Calculated properties

compound	space group	case	functional	remark	principal ⁵¹V hyperfine value (smallest in size) [MHz]	principal ⁵¹V hyperfine value (middle in size) [MHz]	principal ⁵¹V hyperfine value (largest in size) [MHz]	core-polarization part of the isotropic ⁵¹V hyperfine coupling [MHz]
monoclinic HfO2	P21/c	vanadium (V, which isn't a vacancy) on Hf's site, charge +2, spin 1/2, about C1 symmetry, nucleus: V with 6 O at 1.73 to 2.25 Å, part of the defect, 2.85 Å from the atom with the most spin	HSE06 hybrid DFT	transition-metal guests' couplings missed their lab check; a lower, rearranged state exists	-2.09	-4.02	-5.33	5.13
4H-SiC	P63mc	Si on C's site next to vanadium (V, which isn't a vacancy) on Si's site, 4H polytype, charge +2, spin 1/2, on the hexagonal site of C and the hexagonal site of Si, about Cs symmetry, nucleus: V with 4 C at 2.14 to 2.39 Å and 6 Si at 2.17 to 2.64 Å, part of the defect and with the most spin	HSE06 hybrid DFT	transition-metal guests' couplings missed their lab check; the orbital term is left out, and may be large	-25.0	39.9	-182	-211